{"formula": "Ba5NbN4F2", "sg": "Amm2, #38", "case": "substitutional oxygen impurity at the nitrogen site (ON) (4-fold site), substituted fraction x = 1/16", "xc": "r²SCAN", "cell length a [Å]": 7.954, "unit-cell edge length b [Å]": 10.53, "unit-cell edge length c [Å]": 6.352, "⟨d_NN⟩ at the dopant site [Å]": 1.987, "change in cell volume per atom [%]": 1.516}